Computed values

At the vdW-DF-cx level, the (10-10) surface of LaPdCd (P-62m) (13.2 Å film) shows a DOS within ~0.2 eV of EF of 0.804 states/eV per atom. At the DFT (r2SCAN) level, a thin (001)-oriented layer of CrAl12 (about 8 Å thick) (remark: doubtful) shows a DOS within ~0.2 eV of EF of 0.369 states/eV per atom.